Computed values

| compound | space group | system | functional | remark | migration barrier (in all three dimensions) [eV] | top of the highest hop in which the guest moves (above the lowest guest-vacancy pair) [eV] |
|---|---|---|---|---|---|---|
| OsAl | Pm-3m | Ru migration by the vacancy mechanism, on Os's site, paired with a vacancy of Os | PBEsol on r²SCAN geometries | not checked against measurements; an upper bound; activation energies built on it missed their lab check | 2.98 | 2.54 |